We ran r²SCAN+rVV10 on vacancy-compensated Ca-doped Pca2₁ ZrO₂, Ca on 3.12% of cation sites and vacancies on 1.56% of O sites (film constrained in plane to the (111) net of the polar phase, biaxially strained by 0%, own lowest-energy orientation, alloy modeled by one Zr₃₁CaO₆₃ SQS) and found that its mean Bader charge of Ca is 1.58 e, its mean Bader charge of Zr is 2.69 e and its mean Bader charge of O is -1.35 e.